Computed values

At the DFT-r2SCAN level, the point defect Si$_{\mathrm{Ge}}$ in Ti$_3$Ge (I4/mmm, No. 139) (site fraction 1/9) shows a lattice constant a of 3.870 Å, a lattice constant c of 8.550 Å, a mean distance from the doped site to its 12 nearest neighbours of 2.811 Å and a change in volume per atom of -0.340 %.
According to DFT-PBEsol, In$_2$Zn$_2$MgO$_6$ (Cm, No. 8) has a lattice constant a of 5.926 Å, a lattice constant b of 3.422 Å, a lattice constant c of 13.95 Å, a density of 5.702 g/cm³, a mean distance to the nearest neighbour of 2.006 Å and a mean distance from In to its 5 nearest neighbours of 2.142 Å.
At the DFT-r2SCAN level, the point defect Br$_{\mathrm{F}}$ in RbH$_2$OF (Pnma, No. 62) (site fraction 1/8) shows a lattice constant a of 8.075 Å, a lattice constant b of 4.284 Å, a lattice constant c of 8.662 Å, a mean distance from the doped site to its 2 nearest neighbours of 2.226 Å and a change in volume per atom of 8.471 %.
According to DFT-r2SCAN, the point defect Sb$_{\mathrm{Se}}$ (site 3 of 3) in a sheet of ordered InSe$_{0.75}$S$_{0.25}$ (site fraction 1/12) has a lattice constant a of 4.039 Å, a lattice constant b of 6.996 Å, a height between the outermost atoms of 5.416 Å, a mean distance from the doped site to its 3 nearest neighbours of 2.764 Å and a change in area per atom of 2.148 %.
At the DFT-r2SCAN level, the point defect Pb$_{\mathrm{Sn}}$ in Bi$_2$SnY$_4$ (I$\bar{4}$2d, No. 122) (site fraction 1/4) shows a lattice constant a of 9.334 Å, a lattice constant c of 9.409 Å, a mean distance from the doped site to its 8 nearest neighbours of 3.239 Å and a change in volume per atom of 0.233 %.
At the DFT-r2SCAN level, Pb substituting for W in WGe2 (I4/mmm) (20% Pb) shows a lattice constant a of 3.463 Å, a lattice constant c of 8.346 Å, a mean distance from the doped site to its 10 nearest neighbours of 2.978 Å and a change in volume per atom of 10.77 %.
According to DFT-r2SCAN, the point defect Re$_{\mathrm{V}}$ in tetragonal zircon VBiO$_4$ (I4$_1$/amd, No. 141) (site fraction 1/6) has a lattice constant a of 7.310 Å, a lattice constant c of 6.514 Å, a mean distance from the doped site to its 4 nearest neighbours of 1.823 Å and a change in volume per atom of 1.298 %.
According to DFT-HSE06, Mg3S2Se (Cc) has a lattice constant a of 7.050 Å, a lattice constant b of 12.22 Å and a lattice constant c of 7.045 Å.
At the DFT-r2SCAN level, HgCuAgGeS$_4$ (I$\bar{4}$, No. 82) shows a lattice constant a of 5.634 Å and a lattice constant c of 10.79 Å.
At the DFT-r2SCAN level, Pb$_5$SnS$_3$Te$_3$ (Cm, No. 8) shows a lattice constant a of 23.25 Å, a lattice constant b of 4.407 Å, a lattice constant c of 7.663 Å, a density of 7.265 g/cm³, a mean distance to the nearest neighbour of 2.894 Å and a β of the conventional cell of 108.0 °.
At the DFT-r2SCAN level, the point defect Pd$_{\mathrm{Ni}}$ (next to 6 Al and 6 Ni) in Al$_3$Ni$_5$ (Cmmm, No. 65) (site fraction 1/20) shows a lattice constant a of 6.632 Å, a lattice constant b of 7.419 Å, a lattice constant c of 3.740 Å, a mean distance from the doped site to its 12 nearest neighbours of 2.592 Å and a change in volume per atom of 1.419 %.
According to r2SCAN+D3(BJ), the point defect W$_{\mathrm{Nb}}$ (site 2 of 2) in Nb$_2$TiPtS$_8$ (P3m1, No. 156) (site fraction 1/8) has a lattice constant a of 3.416 Å, a lattice constant c of 22.80 Å, a mean distance from the doped site to its 6 nearest neighbours of 2.441 Å and a change in volume per atom of -0.437 %.